Computed values

According to PBEsol+DMFT, Zr4Ir3Co (Pm) has a largest long-lived d-shell local moment in the paramagnetic state of 0.153 μB, a largest unscreened (instantaneous) d-shell local moment of 1.437 μB and a QP mass enhancement of 1.080.
At the DFT-PBEsol level, the (001) surface of Ba2Sr8Mg (C2/m) (8.7 Å film) shows a calculated bandgap energy of 0.00 eV.
At the DFT-PBEsol level, the (100) surface plane of tetragonal Na3CoO2 (sodium cobalt oxide) (P42/mnm, #136) (d_slab = 4.6 Å) shows an ionization energy of 2.19 eV.
At the DFT (LDA) level, the orthorhombic Pb$_{2}$MgSSe$_{2}$ (100) surface (Imm2, No. 44) (4.1-Å-thick slab) shows an electron affinity of 3.29 eV.
According to HSE06+D3(BJ), P replacing Se (PSe) (site 3 of 4) in triclinic Ga$_{8}$Te$_{3}$Se$_{4}$S (P1, No. 1) (1 out of 8) (remark: doubtful) has a M$_{tot}$ per cell of 0.500 μB and a largest single-site spin moment (m$_{max}$) of 0.124 μB.
At the DFT-r2SCAN level, monoclinic K$_{4}$Tl$_{3}$CsS$_{4}$ (Pm, No. 6) shows a formation enthalpy of -0.95 eV per atom.
According to DFT-r2SCAN, Ga replacing Cd (GaCd) in rhombohedral ordered Cd$_{0.25}$Zn$_{0.75}$Te (R3m, No. 160) (1 out of 4) has an a-axis length of 4.383 Å, a c lattice constant of 43.49 Å, an average distance from the impurity site to the 4 nearest atoms of 2.756 Å and a relative change in volume per atom of -0.108 %.
According to ωB97X, a neutral O vacancy (VO) (site 2 of 4) in monoclinic ScLiAs$_{2}$O$_{7}$ (C2, No. 5) (calculated in a cell of 33 atoms) has a calculated widest band gap in the vicinity of the Fermi level of 10.05 eV and a calculated E$_{LUMO}$ − E$_{HOMO}$ of 10.05 eV.